DFT results

r2SCAN run on tungsten molybdenum oxide (WMoO6) [P4cc, No. 103], under biaxial strain of -1% in the (100) plane (remark: without LO-TO splitting) finished: top optical phonon = 1059 cm⁻¹